Simulation summary

Substitutional S on the As site complexed with a vacant Ga site in GaAs (gallium monoarsenide) (q = 0, C3v) was studied in RPBE at r2SCAN's lattice (remark: the ground state's spin is unsure; another spin is lower in r2SCAN), where its average distance between the defect S and its 3 neighbouring Ga atoms in a supercell of 64 lattice sites sampled at a single k-point equals 2.384 angstrom.